{"compound": "a-InGaZnO4", "system": "Ga atom (bonded to 4 O; 3.13 Å from the defect) at an O vacancy holding one H (charge -1; as H on metal; the missing O was bonded to 2 In, 1 Ga and 1 Zn; nearest metals Zn at 1.6 Å, Ga at 2.2 Å, In at 2.4 Å, Ga at 3.1 Å and In at 3.3 Å)", "method": "r²SCAN", "remark": "such values missed their lab check; a learned potential made the glass; metals trap two of the electrons, and in HSE06 such forms are almost never as stable as charge +1", "nuclear quadrupole coupling constant C_Q of ⁷¹Ga [MHz]": 18.7, "quadrupolar asymmetry parameter ηQ": 0.29}
{"compound": "SiC adsorbed on Al/Ir-terminated IrAl(110)", "method": "rev-vdW-DF2", "remark": "this method missed its lab check", "formation energy relative to CH4(g), SiH4(g) and H2(g) [eV]": 1.79}
{"compound": "the gas-phase dissociation Ru(O)H2 → Ru(O)H + H", "method": "r2SCAN-D4//ωB97X-D3(BJ)", "remark": "not checked against measurements", "dissociation energy at 0 K [eV]": 2.80}
{"compound": "the reaction SiH2N(C(CH3)(NCH3))(CH3)* → Me-amd* + SiH2* on Ru(10-11)", "system": "Me-amd: N,N'-dimethylacetamidinate", "method": "r2SCAN+rVV10//rev-vdW-DF2", "remark": "the same calculation in rev-vdW-DF2 missed its lab check", "forward activation barrier from the adsorbed reactant [eV]": 0.56}
{"compound": "Ni(CH2CHCH2)2 + H → Ni(CH2CHCH2) + CH3CHCH2 reaction with all species adsorbed on Al/Ni-terminated NiAl(110)", "method": "harmonic transition-state theory on r2SCAN+rVV10//rev-vdW-DF2", "remark": "the same calculation in rev-vdW-DF2 missed its lab check on barriers", "base-10 logarithm of the per-site forward rate constant in s⁻¹ at 200 °C and unit coverages": 5.8, "base-10 logarithm of the per-site forward rate constant in s⁻¹ at 300 °C and unit coverages": 7.3, "base-10 logarithm of the per-site forward rate constant in s⁻¹ at 400 °C and unit coverages": 8.4, "log10 of the backward rate constant in site⁻¹ s⁻¹ at 300 °C and unit coverages": 2.1}
{"compound": "amorphous Si3N4, surface groups: 4.3 NH2/nm² + 4.3 NH/nm²", "system": "tricarbonyl(trimethylenemethane)ruthenium adsorbed on a full inhibitor layer of HCOOH (bound by HCOOH + NH2* → CHO2* + NH3; 4.3 per nm²), less one molecule per cell,, surface cell area 1.16 nm², p = 10 Pa", "method": "transition-state theory on r2SCAN+rVV10", "remark": "not checked against measurements; one patch of a glass that a learned potential made; the slab has a lower form; with estimated vibrations", "log10 of the equilibrium fractional coverage by the intact molecule at 250 °C, ignoring reactions": -8.1}
{"compound": "an isolated pair of neutral C and Sr atoms", "system": "lowest electronic state found, relative to the separate atoms", "method": "scalar-relativistic r2SCAN", "remark": "not checked against measurements", "interatomic potential at 0.125 Å [eV]": 10662.5, "interatomic potential at 0.15 Å [eV]": 7688.4, "interatomic potential at 0.2 Å [eV]": 4458.2, "interatomic potential at 0.25 Å [eV]": 2886.8, "interatomic potential at 0.3 Å [eV]": 1959.9, "interatomic potential at 0.35 Å [eV]": 1350.1}
{"compound": "CH2C(O)CHC(C)O on Rh(211)", "method": "rev-vdW-DF2", "d_min(C–Rh), adsorbate C to surface Rh [Å]": 1.98, "d_min(O–Rh), adsorbate O to surface Rh [Å]": 2.05, "length of the longest C-C bond within the adsorbed species [Å]": 1.48, "longest C-O bond length in the adsorbate [Å]": 1.32}